Q: What does PBEsol+U give for Bi2VSbO8 (space group P-1, triclinic) (remark: doubtful: it includes the strain energy of another functional's geometry)?
A: The enthalpy of mixing ΔH_mix from the C2/c end members BiSbO4 and BiVO4 is 8.153 meV/atom.